Simulation summary

unmodified tungsten (110), ordered monolayer of the sulfonic acid C18H38O3S (R-SO3H → RSO3* + ½ H2, R = octadecyl), areal density 4.72 nm⁻², 1-molecule supercell | optB88-vdW on rev-vdW-DF2 geometries (remark: not checked against measurements) | ΔE_rxn per molecule (vs uncoated surface + gas, negative if favourable) -4.69 eV
4H-SiC(0001), with one OH on each top Si atom, ordered monolayer of the silanetriol C6H8O3Si (O-H* + R-Si(OH)3 → O-Si(OH)2R* + H2O, R = phenyl), 3.49 molecules per nm², 2 per cell | optB88-vdW on rev-vdW-DF2 geometries (remark: not checked against measurements; on the hexagonally stacked one of this polytype's two terraces; the silanes aren't cross-linked) | ΔE_rxn per molecule (vs uncoated surface + gas, negative if favourable) -0.81 eV
clean alpha-Al2O3 (0001), ordered monolayer of the phosphonic acid C7H9O3P (R-PO(OH)2 → RPO3H* + H*, R = benzyl, H* on a surface anion), areal density 3.41 nm⁻², 2-molecule supercell | optB88-vdW on rev-vdW-DF2 geometries (remark: not checked against measurements; protons moved, so the layer isn't quite the equation's product; includes a rearrangement of the surface) | ΔE_rxn per molecule (vs uncoated surface + gas, negative if favourable) -4.35 eV
unmodified silver (111), ordered monolayer of the carboxylic acid C12H24O2 (R-COOH → RCOO* + ½ H2, R = undecyl), areal density 4.63 nm⁻², 1-molecule supercell | rev-vdW-DF2 (remark: not checked against measurements) | ΔE_rxn per molecule (vs uncoated surface + gas, negative if favourable) -1.05 eV | SAM formation energy per area vs the unfunctionalized surface and gas-phase precursor (favorable when negative) -4.9 eV/nm² | bare-surface work function Φ_0 4.77 eV